DFT results

Q: What does r2SCAN meta-GGA give for AgReO4 in I41/a (remark: doubtful)?
A: The harmonic mean of the directional hole effective masses is 2.478 m_e.

Task: estimate the DFT-LDA result for an atomically thin sheet of bismuth sulphide.
Answer: harmonic mean of the directional hole effective masses 0.561 m_e

Q: What does GGA-PBEsol give for baria in P4/nmm?
A: The harmonic mean of the directional hole effective masses is 1.596 m_e.

Task: estimate the GGA-PBEsol result for Pb3In2O5F2 in I4/mmm.
Answer: harmonic mean of the directional hole effective masses 0.762 m_e

Task: estimate the r2SCAN meta-GGA result for InLiBr4 in Cmmm.
Answer: harmonic mean of the directional hole effective masses 1.193 m_e

Task: estimate the DFT-LDA result for Ge2Si in P3m1.
Answer: harmonic mean of the directional hole effective masses 0.079 m_e

Q: What does GGA-PBEsol give for ZnCdMg2O4 in C2/m (remark: doubtful)?
A: The harmonic mean of the directional hole effective masses is 1.046 m_e.

Task: estimate the optB88-vdW result for CsSbP2O8 in P-3 (+1.6% strain applied along the [0001] axis).
Answer: harmonic mean of the directional hole effective masses 2.590 m_e, strain-induced change in total energy 0.552 meV/atom and axial stress under uniaxial loading (tensile positive) 0.486 GPa

Task: estimate the vdW-DF-cx result for K3PBr6 in Fm-3m.
Answer: harmonic mean of the directional hole effective masses 1.277 m_e

Q: What does GGA-PBE give for AlBN2 in P3m1?
A: The harmonic mean of the directional hole effective masses is 0.855 m_e.

Q: What does r²SCAN+D3(BJ) give for Cd4Se2STe in Pmm2 (+3% uniaxial deformation along [100], cell otherwise fixed)?
A: The harmonic mean of the directional hole effective masses is 0.256 m_e.

Task: estimate the GGA-PBEsol result for HgGaAlTe4 in I-4.
Answer: harmonic mean of the directional hole effective masses 0.204 m_e

Task: estimate the GGA-PBE result for BST 50/50 in P4/mmm (using the BaSrHf2O6 cell parameters) (remark: doubtful).
Answer: harmonic mean of the directional hole effective masses 1.264 m_e

Q: What does GGA-PBEsol give for rock-salt potassium fluoride (+2% strain applied along the [001] axis) (remark: doubtful)?
A: The harmonic mean of the directional hole effective masses is 2.622 m_e.

Task: estimate the GLLB-SC result for SnTiBa2O6 in Amm2 (+1.6% strain applied along the [100] axis) (remark: doubtful).
Answer: harmonic mean of the directional hole effective masses 1.337 m_e

Q: What does GGA-PBEsol give for tausonite (strontium titanium trioxide) (ε_biax = -4.5% in the (111) plane)?
A: The harmonic mean of the directional hole effective masses is 1.092 m_e, the strain-induced change in total energy is 61.91 meV/atom and the avg. in-plane stress (+ = tension) is -19.41 GPa.